Simulation summary

Task: estimate the PBEsol result for tetragonal CrIr<sub>2</sub>Zn (#123).
Answer: wavenumber of the lowest-lying optical phonon at the Brillouin zone centre (negative if imaginary) 102.2 1/cm

Q: What does LDA give for a freestanding sheet of Janus SnSSe (2-layer stack)?
A: The hole effective mass (harmonic mean over directions) is 0.651 m0.

Q: What does vdW-DF2 give for the (110) surface of V2CrMn (Fm-3m) (4.0 Å film) (remark: doubtful: it includes the strain energy of another functional's geometry)?
A: The specific surface energy is 2.6 J/m^2.

Task: estimate the r2SCAN result for orthorhombic Ta<sub>2</sub>CoSi<sub>2</sub> (#71).
Answer: atomic volume 14 Å³ per atom

Task: estimate the r2SCAN result for a neutral Al-on-Ti antisite in TiNiAl2 (P3m1) (36-atom cell).
Answer: mean outward relaxation of the nearest neighbours around the defect 0.005 Å and max. displacement of host atoms 0.058 Å

Q: What does MACE-MPA-0 (machine-learned potential) give for monoclinic Hf<sub>2</sub>Co<sub>3</sub>Si<sub>4</sub> (#14)?
A: The atomic volume is 13 Å³ per atom.

Task: estimate the HSE06 result for monoclinic Pt<sub>3</sub>S<sub>2</sub>Se<sub>2</sub>Te<sub>2</sub>(001) surface (#12) (d<sub>slab</sub> = 17.4 Å).
Answer: density of states within about 0.2 eV of the Fermi energy 0.230 states/eV per atom

Q: What does GAM give for a neutral O interstitial in Na2GeO3 (Cm) (36-atom cell, from the pure elements) (remark: doubtful: it includes the strain energy of another functional's geometry)?
A: The defect formation enthalpy ΔH<sub>f</sub> is 1.9 eV.